Computed values

r2SCAN predicts that ScSr2O3F [P4/nmm, no. 129] has a bulk over shear modulus of 2.08, a longitudinal sound speed of 6.16 km/s, a transverse sound speed of 3.33 km/s, a mean sound speed of 3.72 km/s, a Debye temperature of 449 K and a minimum lattice thermal conductivity of 1.2 W/(m K).
r2SCAN predicts that Ba3Ir4Zn4 [I-43m] (remark: metallic, and in good metals electrons carry most of the heat) has a bulk over shear modulus of 1.99, a longitudinal sound speed of 3.76 km/s, a transverse sound speed of 2.06 km/s, a mean sound speed of 2.30 km/s, a Debye temperature of 243 K and a minimum lattice thermal conductivity of 0.55 W/(m K).
r2SCAN gives ordered Ba0.5Sr0.5ZnOTe [P3m1, no. 156] a bulk over shear modulus of 1.98, a longitudinal sound speed of 3.91 km/s, a transverse sound speed of 2.14 km/s, a mean sound speed of 2.39 km/s, a Debye temperature of 244 K and a minimum lattice thermal conductivity of 0.54 W/(m K).
r2SCAN gives Sc4N2S3 [C2/m, no. 12] a bulk over shear modulus of 1.72, a longitudinal sound speed of 7.41 km/s, a transverse sound speed of 4.24 km/s, a mean sound speed of 4.71 km/s, a Debye temperature of 541 K and a minimum lattice thermal conductivity of 1.3 W/(m K).
r2SCAN predicts that Zn2NI [Pnma, no. 62] has a bulk over shear modulus of 2.58, a longitudinal sound speed of 4.12 km/s, a transverse sound speed of 2.08 km/s, a mean sound speed of 2.33 km/s, a Debye temperature of 257 K and a minimum lattice thermal conductivity of 0.63 W/(m K).
r2SCAN gives Ca2LuRuO6 [P21/c] a bulk over shear modulus of 1.92, a longitudinal sound speed of 6.69 km/s, a transverse sound speed of 3.71 km/s, a mean sound speed of 4.13 km/s, a Debye temperature of 531 K and a minimum lattice thermal conductivity of 1.5 W/(m K).
r2SCAN predicts that InZr3Sc [Cmcm, no. 63] (remark: metallic, and in good metals electrons carry most of the heat) has a bulk over shear modulus of 2.45, a longitudinal sound speed of 4.55 km/s, a transverse sound speed of 2.34 km/s, a mean sound speed of 2.62 km/s, a Debye temperature of 275 K and a minimum lattice thermal conductivity of 0.64 W/(m K).
r2SCAN predicts that GaPd6Ba2P [R-3m, no. 166] (remark: metallic, and in good metals electrons carry most of the heat) has a bulk over shear modulus of 3.67, a longitudinal sound speed of 3.97 km/s, a transverse sound speed of 1.78 km/s, a mean sound speed of 2.01 km/s, a Debye temperature of 216 K and a minimum lattice thermal conductivity of 0.55 W/(m K).
r2SCAN gives La3Ca2N4 [C2/m, no. 12] (remark: metallic, and in good metals electrons carry most of the heat) a bulk over shear modulus of 1.67, a longitudinal sound speed of 5.34 km/s, a transverse sound speed of 3.08 km/s, a mean sound speed of 3.42 km/s, a Debye temperature of 376 K and a minimum lattice thermal conductivity of 0.87 W/(m K).
r2SCAN predicts that PtNi8Co4 [C2/m, no. 12] (remark: metallic, and in good metals electrons carry most of the heat) has a bulk over shear modulus of 2.48, a longitudinal sound speed of 5.66 km/s, a transverse sound speed of 2.90 km/s, a mean sound speed of 3.25 km/s, a Debye temperature of 435 K and a minimum lattice thermal conductivity of 1.3 W/(m K).
r2SCAN predicts that YCu2Al2 [I4/mmm] (remark: metallic, and in good metals electrons carry most of the heat) has a bulk over shear modulus of 2.07, a longitudinal sound speed of 5.68 km/s, a transverse sound speed of 3.08 km/s, a mean sound speed of 3.43 km/s, a Debye temperature of 397 K and a minimum lattice thermal conductivity of 0.99 W/(m K).
r2SCAN gives Ca2Sr3Si2N6 [C2/c, no. 15] a bulk over shear modulus of 1.94, a longitudinal sound speed of 6.42 km/s, a transverse sound speed of 3.55 km/s, a mean sound speed of 3.95 km/s, a Debye temperature of 471 K and a minimum lattice thermal conductivity of 1.2 W/(m K).
r2SCAN gives GaIrRhLa2 [P4/nmm, no. 129] (remark: metallic, and in good metals electrons carry most of the heat) a bulk over shear modulus of 2.46, a longitudinal sound speed of 3.73 km/s, a transverse sound speed of 1.92 km/s, a mean sound speed of 2.15 km/s, a Debye temperature of 221 K and a minimum lattice thermal conductivity of 0.50 W/(m K).
r2SCAN predicts that Al5Cu3La2 [Ibam, no. 72] (remark: metallic, and in good metals electrons carry most of the heat) has a bulk over shear modulus of 1.72, a longitudinal sound speed of 5.43 km/s, a transverse sound speed of 3.11 km/s, a mean sound speed of 3.45 km/s, a Debye temperature of 384 K and a minimum lattice thermal conductivity of 0.90 W/(m K).
r2SCAN predicts that Nb5HfC4 [C2/m, no. 12] (remark: metallic, and in good metals electrons carry most of the heat) has a bulk over shear modulus of 2.02, a longitudinal sound speed of 6.73 km/s, a transverse sound speed of 3.68 km/s, a mean sound speed of 4.10 km/s, a Debye temperature of 514 K and a minimum lattice thermal conductivity of 1.4 W/(m K).
r2SCAN+rVV10 gives In2BiLaTe4 [P2/m, no. 10] a bulk over shear modulus of 1.74, a longitudinal sound speed of 2.92 km/s, a transverse sound speed of 1.67 km/s, a mean sound speed of 1.85 km/s, a Debye temperature of 169 K and a minimum lattice thermal conductivity of 0.33 W/(m K).